B3LYP-D4/C-PCM gives the first intermediate in the aqueous cleavage of the In-O bond of In(OH)2(H2O)-OZn(OH)(H2O)2 (a cluster model of an oxide of In, Ga, Zn or Sn, such as IGZO or ITO) by F⁻ (3 further explicit waters, etchant at 1 mol/L, a path on which the metal first binds the new group; at this point: with the bond whole and a new group other than water on the metal) a In-O distance (bond to the leaving group) of 2.241 Å, a In-F distance (new bond) of 2.114 Å and an angle between the new bond and the bond to the leaving group of 174 degrees.